ZrZnCuIn (F-43m) | HSE03 | lowest zone-center optical phonon frequency (negative if imaginary) 128.6 cm⁻¹
MgLaAg<sub>2</sub>Al (#119), same cell size and shape as MgLaCu<sub>2</sub>Al | DFT-HSE06 | lowest zone-center optical phonon frequency (negative if imaginary) 93.11 cm⁻¹
rock-salt GaTe (Fm-3m), -3% uniaxial strain along [111] | HISS+SOC | lowest zone-center optical phonon frequency (negative if imaginary) 52.23 cm⁻¹
CuGa<sub>3</sub>As<sub>2</sub>Se<sub>2</sub> (#115), at 3 GPa | DFT-HSE06 | lowest zone-center optical phonon frequency (negative if imaginary) 56.44 cm⁻¹
CaSiO3 (P212121) | DFT-PBEsol | lowest zone-center optical phonon frequency (negative if imaginary) 66.60 cm⁻¹ | mean high-frequency relative permittivity 2.893 | long-wavelength refractive index n<sub>∞</sub> averaged over polarisation directions 1.701 [experiment: CaSiO3 (phase not stated): refractive index 1.63 (powder)]
BeHg<sub>3</sub>S<sub>2</sub>Se<sub>2</sub> (#42), +2% biaxial strain parallel to (001) | DFT-r2SCAN | lowest zone-center optical phonon frequency (negative if imaginary) 22.83 cm⁻¹
AuGeSb (#156) | DFT-r2SCAN | lowest zone-center optical phonon frequency (negative if imaginary) 91.53 cm⁻¹
V<sub>2</sub>CrFe (#225) | DFT-HSE06 | lowest zone-center optical phonon frequency (negative if imaginary) 274.7 cm⁻¹
InGa5Sb6 (P3m1), -1% biaxial strain in the (10-10) plane | DFT-r2SCAN | lowest zone-center optical phonon frequency (negative if imaginary) 26.93 cm⁻¹
Cs2AgCl7 (I4/mmm), +0.8% uniaxial strain along [001] | DFT-r2SCAN | lowest zone-center optical phonon frequency (negative if imaginary) 36.42 cm⁻¹
Ga2NP (R3m), -3% biaxial strain in the (0001) plane | DFT-PBEsol | lowest zone-center optical phonon frequency (negative if imaginary) 62.64 cm⁻¹
Ga<sub>3</sub>AlAs<sub>3</sub>N (#25), same cell size and shape as Ga<sub>3</sub>AlP<sub>3</sub>N | DFT-HSE06 | lowest zone-center optical phonon frequency (negative if imaginary) 60.29 cm⁻¹
KNaRbIrH6 (F-43m) | DFT-r2SCAN | lowest zone-center optical phonon frequency (negative if imaginary) -299.0 cm⁻¹ | mean high-frequency relative permittivity 3.241 | long-wavelength refractive index n<sub>∞</sub> averaged over polarisation directions 1.800 | optical anisotropy Δn (n<sub>e</sub> − n<sub>o</sub>) 0.000
GaPOTeSe2 (P1) | SevenNet-l3i5 (machine-learned potential) | lowest zone-center optical phonon frequency (negative if imaginary) 38.88 cm⁻¹
monoclinic Bi2SSb2SeTe4 (P2/m) | rVV10 | lowest zone-center optical phonon frequency (negative if imaginary) 37.61 cm⁻¹
BaCu2SiS4 (I-42m) | DFT-PBEsol | lowest zone-center optical phonon frequency (negative if imaginary) 57.37 cm⁻¹